First-principles data

Calculations on the gas-phase dissociative ionization e⁻ + Sn(NMe2)2 → Sn(NMe2)⁺ + NMe2 + 2 e⁻ with PBE0-D3(BJ)//ωB97X-D3(BJ) (remark: not checked against measurements) yield a thermochemical threshold energy at 0 K of 8.76 eV. Calculations on C substituting for O, with F added, near the a-HfO2/a-In2O3 interface (6.4 Å from interface 1 on the amorphous In2O3 side) with r²SCAN (remark: one site in one model; includes a wider rearrangement of the stack; an unsure charge correction; not checked against measurements) yield a binding energy (positive if bound) relative to a free F atom (Fermi level at the VBM of amorphous In2O3) of 0.77 eV, a binding energy (positive if bound) relative to a free F atom (Fermi level at mid-gap of amorphous In2O3) of 1.33 eV and a binding energy (positive if bound) relative to a free F atom (Fermi level at the CBM of amorphous In2O3) of 1.89 eV. With DD-PBE0 on HSE06 geometries, we obtain for the H-vacancy pair (H_{i}–V_{Ga}) in cubic gallium arsenide (charge 0, spin 1, about Cs symmetry, nucleus: As with 4 Ga at 2.45 to 2.47 Å, 4.06 Å from the atom with the most spin, mean of 2 alike) (remark: the ground state is unsure) a quadrupole coupling eQVzz/h of ⁷⁵As of 12.7 MHz and a net spin on the atom (in its Voronoi cell) of 0.048 electrons. With ωB97M-V/SMD//B3LYP-D4, we obtain for the second intermediate for Si-N bond breaking in wet etching of silicon nitride by aqueous HF2⁻ (cluster model Si(NHSiH3)(NH2)2-NHSiH3) (3 further explicit waters, etchant at 1 mol/L, associative path; at this point: adduct) a Si-N Wiberg bond order (bond to the leaving group) of 0.55, an intrinsic atomic orbital charge on the central Si of 1.76 e, an intrinsic atomic orbital charge on the leaving N of -1.02 e and a Si-F Wiberg bond order (new bond) of 0.45. With transition-state theory on rev-vdW-DF2//r2SCAN+rVV10, we obtain for the reaction [C5H7O2]* + Ru(EtCp)2 → EtCp* + [C5H7O2]Ru(EtCp)* (Ru(EtCp)2 = bis(ethylcyclopentadienyl)ruthenium) at a full inhibitor layer of acetylacetone (enol) (bound by Hacac + OH* → C5H7O2* + H2O; 2.8 per nm²) on wurtzite CoO(0001) with 5.7 bridging OH per nm² (a model of native cobalt oxide) (in-plane cell area 1.40 nm², pressure of the gas 10 Pa) (remark: not checked against measurements; a structure isn't fully relaxed; from a constrained structure, not a true saddle; this method nearly closes the oxide's gap; with estimated vibrations) a log10 of the rate constant of the reaction from the adsorbed state in s⁻¹ (250 °C) of -43.0. Calculations on the removal of one surface atom as Ru(g) on bare Ru(0001) following sulfur adsorption, 5.3 × 10¹⁴ cm⁻² S added (cell area 0.76 nm²) with RPBE//r2SCAN+rVV10 (remark: not checked against measurements; an upper bound) yield a removal energy (at the easiest site found, with any ligands taken from the surface) of 7.65 eV. With LAK on r2SCAN geometries, we obtain for an H atom (neighbours Zn at 1.63 Å (which has 3 O), Zn at 1.76 Å (4 O); nearest O at 2.37 and 2.42 Å) at interstitial H (charge 0; as H on metal; nearest metals Zn at 1.6 Å, Zn at 1.8 Å, Zn at 2.4 Å, Zn at 3.2 Å and Zn at 3.3 Å) in amorphous In-Ga-Zn oxide (In:Ga:Zn = 5:1:6) (remark: a learned potential made the glass; the structure isn't a minimum in HSE06; this form is never the stable one in HSE06) an isotropic ¹H hyperfine coupling of 293 MHz, a principal ¹H hyperfine value (smallest in size) of 291 MHz, a principal ¹H hyperfine value (middle in size) of 293 MHz and a principal ¹H hyperfine value (largest in size) of 295 MHz. Calculations on a C-on-N substitution (C_{N}) in ScAl7N8 (space group Cm) (chemically ordered alloy, 4b position with a first shell of 3 Al and 1 Sc at a mean radius of 1.91 Å) with r2SCAN with HSE06 band edges (remark: a charge may not be stable; an unsure finite-size correction; the carriers may be the host's own; the host's gap may be too narrow; this method missed its lab check) yield a transition level above valence band (+5/+4) of 0.22 eV and a transition level below conduction band (+5/+4) of 5.13 eV. Calculations on Ir(cyclo[C(CHCH3)CHCHCHCH]) adsorbed on Ir(111) precovered with 5.8 O per nm² (1.03 nm² cell) with rev-vdW-DF2 yield a net Bader charge on the adsorbate of 0.53 e, a work function change on adsorption of -1.75 eV and a highest harmonic wavenumber of the adsorbate of 3157 cm-1. Calculations on an O atom (bonded to 1 In and 3 Ga; 3.67 Å from the defect) at interstitial H (charge -1; as a hydroxyl; nearest metals Ga at 2.4 Å, Zn at 2.5 Å, Zn at 2.9 Å, Zn at 2.9 Å and Ga at 3.1 Å) in amorphous InGaZnO4 quenched at 3 K/ps with r²SCAN (remark: such values missed their lab check; a learned potential made the glass; metals trap two of the electrons, and in HSE06 such forms are almost never as stable as charge +1) yield a quadrupole coupling C_Q of ¹⁷O of -3.29 MHz and a field-gradient asymmetry η of 0.87. With r2SCAN-D4/SMD//B3LYP-D4, we obtain for the aqueous cleavage of the Ge-Ge bond of Ge(OH)2-Ge on an edge of a ten-atom cage cut from germanium and capped with H, as on a (100) face (a cluster model of germanium) by HF (3 further explicit waters, etchant at 1 mol/L, associative path) (remark: this method missed its lab check) a Gibbs energy of the product complex relative to the separated reactants (25 °C) of 8.8 kJ/mol. Calculations on LiSr2Ge3 (space group Fddd) (r2SCAN-optimized geometry with lattice parameters a < b < c) with HSE (remark: its Fermi surface is small, so slight doping could change this greatly) yield a product ρλ of resistivity and mean free path (constant mean free path, along a) of 196 ×10⁻¹⁶ Ω m², a product ρλ of resistivity and mean free path (constant mean free path, along b) of 109 ×10⁻¹⁶ Ω m², a product ρλ of resistivity and mean free path (constant mean free path, along c) of 229 ×10⁻¹⁶ Ω m² and a product ρλ of resistivity and mean free path (constant mean free path, from the conductivity's mean over directions) of 161 ×10⁻¹⁶ Ω m². Calculations on O_i in a-Ga2O3 (peroxide dumbbell when relaxed at charge 0, O–Ga bonds of 2.07/2.08 Å at one end and 1.92/1.96 Å at the other, εF at CBM, vs. ½O2) with DD-PBE0 (remark: a learned potential made the glass; not checked against measurements, and a related check on crystals missed; one site in one model) yield a formation energy (charge 0) of 0.75 eV and a formation energy (charge -2) of -3.37 eV. With r2SCAN-D4/SMD//B3LYP-D4, we obtain for the aqueous oxidation of the Ge-S bond of GeH2(OH)-SGeH3 (a cluster model of GeS2) by H2O2 (3 further explicit waters, etchant at 1 mol/L, multistep oxidation) (remark: this method missed its lab check) a Gibbs energy of the fourth transition state relative to the separated reactants (Ge-S breaks and H transfer, 25 °C) of -107.0 kJ/mol and a Gibbs energy of the product complex relative to the separated reactants (25 °C) of -160.2 kJ/mol. With LAK on r2SCAN geometries, we obtain for a Zn atom (bonded to 4 O; 3.49 Å from the defect) at an O vacancy holding two H (charge +2; as one H on metal and a hydroxyl; the missing O was bonded to 2 In and 2 Ga; nearest metals Ga at 1.8 Å, Ga at 2.2 Å, In at 2.4 Å, In at 2.5 Å and Zn at 3.5 Å) in amorphous In-Ga-Zn oxide (In:Ga:Zn = 4:2:3) (remark: such values missed their lab check; a learned potential made the glass) a quadrupole coupling C_Q of ⁶⁷Zn of 18.8 MHz. Calculations on the dissociation of adsorbed AlH2F into adsorbed AlH2 and F on the Al/Ir-terminated IrAl(110) surface with rev-vdW-DF2 (remark: this method missed its lab check; a bond is so stretched that an adsorbate may be little more than its pieces; the saddle has no imaginary mode on a rigid slab) yield an activation barrier from the adsorbed reactant of 1.50 eV. With ωB97M-V//ωB97X-D3(BJ), we obtain for Cl loss from HfOCl⁺ to give HfO⁺ in the gas phase (remark: not checked against measurements) a dissociation energy at 0 K of 4.52 eV. Calculations on Ni2 on S-deficient monolayer MoS2 (freestanding, one S vacancy per 16 top S sites) (lowest-energy geometry found, no chemical reaction with the support) with HSE06+D3(BJ)//r2SCAN+rVV10 (remark: the same calculation in r2SCAN+rVV10 missed its lab check) yield a binding energy per atom against free atoms (positive if bound) of 2.91 eV. Calculations on ZrO2 with the monoclinic P21/c structure, La acceptors on 6.25% of the cation sublattice, O-site vacancies (1.56%) providing charge compensation (no applied stress, one SQS realization with cell contents Zr30La2O63) with r²SCAN (remark: not checked against measurements) yield a shortest edge of the pseudocubic cell of 5.176 Å, a middle edge of the pseudocubic cell of 5.267 Å and a longest edge of the pseudocubic cell of 5.343 Å. With GGA-PBEsol, we obtain for O interstitial at the 1/2⟨111⟩ screw dislocation in molybdenum (space group Im-3m) (b = 1/2⟨111⟩, ξ ∥ ⟨111⟩, defect repeated periodically every 8.1 Å along the line) (remark: the same calculation in r2SCAN missed its lab check in other metals) a binding energy to the dislocation (positive if they attract) of 1.75 eV. With r2SCAN+rVV10, we obtain for Al/F co-substituted polar orthorhombic Hf0.5Zr0.5O2, Al at 3.12% of the cation sublattice and F at 1.56% of the anion sublattice (stress-free boundary conditions, one quasirandom Zr16Hf15AlO63F simulation cell, whole-cell polarization switching that swaps polar and spacer layers) (remark: this method missed its lab check; another path to the same state is lower; real films switch at far lower fields) an intrinsic coercive field from the path's steepest slope (forward) of 15.5 MV/cm and an intrinsic coercive field from the path's steepest slope (backward) of 13.3 MV/cm. With RPBE on r2SCAN+rVV10 geometries, we obtain for one Al atom on free-standing pristine graphene, at 2% biaxial tension (remark: the same calculation in r2SCAN+rVV10 missed its lab check; may not be converged) a binding energy (at its deepest site, against the free atom, positive if bound) of 0.82 eV and an energy relative to the free atom (at the transition state for passing through) of 7.50 eV. With r²SCAN, we obtain for a Ga atom (bonded to 4 O; 3.87 Å from the defect) at an O vacancy holding one H (charge +1; as H on metal; the missing O was bonded to 4 In; nearest metals In at 2.1 Å, In at 2.3 Å, In at 2.3 Å, In at 2.5 Å and Ga at 3.5 Å) in amorphous oxide with a metal composition of In:Ga:Zn = 3:1:2 (remark: not checked against measurements; a learned potential made the glass; without the cell's charged background, about 0.2 eV higher per unit of positive charge; with the core hole its sign may differ) an initial-state Ga 1s binding-energy shift (relative to its element's mean in the defect-free film) of -0.13 eV and an initial-state Ga 1s binding-energy shift (relative to the same atom without the defect) of 0.07 eV. With ωB97M-V//ωB97X-D3(BJ), we obtain for gaseous Si(CH2)(CH3)2(OCH3) a ground-state spin multiplicity of 2. Calculations on SiF4 adsorbed at the bare (-111) face of monoclinic ZrO2 (molecular adsorption, coverage 0.75 nm⁻²) with rev-vdW-DF2//r2SCAN+rVV10 (remark: not checked against measurements; at best metastable, as a reacted form is lower in r2SCAN+rVV10) yield an adsorption energy (negative if bound) of -1.58 eV. Calculations on an O atom (neighbours Ga at 1.83 Å (which has 3 O), Zn at 1.95 Å (4 O), In at 2.16 Å (6 O); 2.6 Å from the defect) at an O vacancy (charge +1; the missing O was bonded to 1 In, 1 Ga and 1 Zn; nearest metals Ga at 1.6 Å, Zn at 1.7 Å, In at 2.3 Å, Zn at 3.4 Å and In at 3.5 Å) in amorphous oxide with a metal composition of In:Ga:Zn = 5:1:3 with r²SCAN (remark: not checked against measurements; a learned potential made the glass; it may ionize in a larger cell; this form is never the stable one in HSE06) yield an isotropic ¹⁷O hyperfine coupling of -46.4 MHz, a principal ¹⁷O hyperfine value (smallest in size) of -35.7 MHz, a principal ¹⁷O hyperfine value (middle in size) of -35.9 MHz and a principal ¹⁷O hyperfine value (largest in size) of -67.5 MHz. Calculations on a C atom (in C6H6N; bonded to N and 2 C, and to Y of the surface) of the adsorbed product of the step OH* + aniline → NHPh* + H2O on Y2O3(111) (bixbyite, hydroxylated, bridging OH: 3.1 nm⁻²) (surface coverage 0.52 nm⁻²) with r2SCAN+rVV10 (remark: the product may have lower forms) yield a bond length C-N of 1.35 Å, a bond length C-C of 1.43 Å, a bond length C-Y (to the surface) of 3.06 Å and a height above the adsorbate-free surface's top heavy atom of 1.0 Å. With optB88-vdW//rev-vdW-DF2, we obtain for the elementary step hfac* + CH3CH2OH* → H(hfac)* + CH3CH2O* over Rh(111) (Hhfac: hexafluoroacetylacetone (enol), hfac: hexafluoroacetylacetonate) (remark: the same calculation in rev-vdW-DF2 missed its lab check; a lower minimum lies just before the saddle) an activation barrier from the separately adsorbed reactants of 0.09 eV. Calculations on the reaction Mo(C6H6)2* → Mo(cyclo[CCHCHCHCHCH])(C6H6)* + H* on Si-terminated tetragonal MoSi2(112) precovered with 15.7 Si per nm² (A = 1.65 nm²) with harmonic transition-state theory on rev-vdW-DF2 (remark: this method missed its lab check on clean surfaces' barriers; the surface itself rearranges; the layer rearranges into a lower form than its reference; the search may have missed a lower arrangement of the layer; the layer is metastable; the barrier may be too low, as DFT didn't follow the whole path; no saddle, as the path falls straight to the products; may be too fast, as any rise to the separated fragments isn't counted) yield a log10 of the forward rate constant in s⁻¹ (200 °C) of 13.0, a log10 of the forward rate constant in s⁻¹ (300 °C) of 13.1, a log10 of the forward rate constant in s⁻¹ (400 °C) of 13.1 and a log10 of the reaction probability per collision from the gas (300 °C) of 0.0. Calculations on water attack on Si(GeH3)2(OH)–H (molecular model of SiGe) with Si–H bond scission in the aqueous phase (neat H₂O, associative path, 3 added explicit H₂O) with PBE0-D3(BJ)/SMD//B3LYP-D4 (remark: this method missed its lab check) yield a Gibbs energy barrier at 25 °C (largest rise from the reactants or any minimum reached first) of 92.1 kJ/mol and a log10 of the Eyring rate per bond in s⁻¹ (25 °C, in pure water) of -3.3. Calculations on wurtzite GaN with Sb on 16.7% of the cation sites (stress-free, one quasi-random Ga40Sb8N48 cell, single domain) with DFT-LDA (remark: not checked against measurements; the gap is narrow, which makes responses unsure) yield a piezoelectric constant e33 of 0.16 C/m², a piezoelectric constant e31 of -0.11 C/m², a piezoelectric constant e15 of -0.30 C/m² and a piezoelectric constant e31,f of a clamped film of -0.16 C/m². Calculations on the removal of one surface atom as HfBr4(g) on hydroxylated monoclinic HfO2(001) with a bridging OH coverage of 7.6 per nm², in which 7.6 OH per nm² have been replaced by Br (cell area 1.05 nm²) with rev-vdW-DF2//r2SCAN+rVV10 (remark: not checked against measurements; an upper bound) yield a removal energy (at the easiest site found, with any ligands taken from the surface) of 1.90 eV.